- BaNiGe (Pnma), (010) surface, 4.2 Å film: HSE06 (remark: doubtful: it includes the strain energy of another functional's geometry) E_surf 1.00 J/m2
- hexagonal Ge3HfPRh6 (P-6m2, no. 187), neutral H_i center, 33-atom host supercell: PBEsol density of states N(E) averaged over approximately EF ± 0.4 eV 0.452 states/eV per atom
- Ba3Hf3AsP5 (Cm): HISS theoretical band gap Eg 0.00 eV
- orthorhombic Co3IrRu (Imm2, no. 44): r²SCAN magnetic moment 1.17 μB/atom